DFT results

With MACE-MPA-0 (machine-learned potential), we obtain for AuSnAs (C2) a shear modulus (Hill average) of 13.19 GPa, a Young's modulus (Hill average) of 35.49 GPa, a Poisson's ratio (Hill average) of 0.346, a longitudinal speed of sound in a polycrystal of 2.614 km/s, a transverse speed of sound in a polycrystal of 1.270 km/s and an elastic Debye temperature of 142.6 K.
Calculations on Mg4NiCu2 (R-3m) with SevenNet-l3i5 (machine-learned potential) yield a shear modulus (Hill average) of 19.38 GPa, a Young's modulus (Hill average) of 52.55 GPa, an elastic constant C11 of 96.61 GPa, an elastic constant C12 of 57.58 GPa, an elastic constant C13 of 39.01 GPa and an elastic constant C33 of 87.30 GPa.
With MACE-MPA-0+D3(BJ) (machine-learned potential), we obtain for YLu3Zn4P4O4 (Pm) a shear modulus (Hill average) of 55.21 GPa, a Young's modulus (Hill average) of 142.8 GPa, a highest zone-centre vibration of the computed cell of 472.9 cm⁻¹, an energy of mixing from LuZnPO and YZnPO in the R-3m structure of -2.578 meV/atom, a Poisson's ratio (Hill average) of 0.293 and a longitudinal speed of sound in a polycrystal of 5.190 km/s.
Calculations on PtPd2Au (C2/m) with EAM (force field) yield a shear modulus (Hill average) of 48.05 GPa, a Young's modulus (Hill average) of 133.6 GPa, an elastic constant C11 of 298.5 GPa, an elastic constant C12 of 180.1 GPa, an elastic constant C13 of 152.0 GPa and an elastic constant C33 of 267.1 GPa.
Calculations on TaTiP2 (Pc) with PET-OMat-S (machine-learned potential) yield a shear modulus (Hill average) of 89.44 GPa, a Young's modulus (Hill average) of 227.4 GPa, a highest zone-centre vibration of the computed cell of 385.4 cm⁻¹, an energy of mixing from TiP and TaP in the I41md structure of -12.91 meV/atom, a Poisson's ratio (Hill average) of 0.271 and a longitudinal speed of sound in a polycrystal of 6.093 km/s.
Calculations on GaScO3 (R3c) with r2SCAN yield a shear modulus (Hill average) of 83.66 GPa, a Young's modulus (Hill average) of 219.5 GPa, an elastic constant C11 of 345.1 GPa, an elastic constant C12 of 173.6 GPa, an elastic constant C13 of 119.5 GPa and an elastic constant C33 of 267.0 GPa.
With PET-MAD-S 1.6 (machine-learned potential), we obtain for Ba2SrIn (P4/mmm) a shear modulus (Hill average) of 8.70 GPa, a Young's modulus (Hill average) of 21.23 GPa, an elastic constant C11 of 25.90 GPa, an elastic constant C12 of 6.23 GPa, an elastic constant C13 of 9.47 GPa and an elastic constant C33 of 14.49 GPa.
Calculations on Zr2CuAg3Si4 (C222) with PET-OMAD-S (machine-learned potential) yield a shear modulus (Hill average) of 45.56 GPa, a Young's modulus (Hill average) of 122.7 GPa, a highest zone-centre vibration of the computed cell of 534.2 cm⁻¹, an energy of mixing from ZrCu2Si2 and ZrAg2Si2 in the I4/mmm structure of 17.98 meV/atom, a Poisson's ratio (Hill average) of 0.347 and a longitudinal speed of sound in a polycrystal of 5.236 km/s.